Calculated properties

Formula	Space group	Case	Functional	Result
Co3Ti2	I4/mmm	in the unit cell of Fe2Co3	r2SCAN meta-GGA	density of states within about 0.2 eV of the Fermi energy 0.556 states/eV per atom; spin polarization near the Fermi level 12.96 %; maximum site-projected spin moment 1.376 μB
NY2	I4_1/amd	-	DFT (PBEsol)	formation energy per atom -1.2 eV/atom
L12 Co3Ti	Pm-3m	-	DFT-LDA	density of states within about 0.2 eV of the Fermi energy 1.194 states/eV per atom; average band velocity magnitude at E_F 2.439 10⁵ m/s; spin polarization near the Fermi level -56.40 %; maximum site-projected spin moment 0.993 μB
InO4Sb	Cmcm	-	r2SCAN meta-GGA	minimum optical phonon frequency ω_min at the Γ point (imaginary modes negative) 99.07 cm^-1